SnGeTeSe (P1) by HSE06 (remark: doubtful: it includes the strain energy of another functional's geometry) => SnGeTe2–SnGeSe2 mixing energy (Pm endmembers as reference) 12.45 meV/atom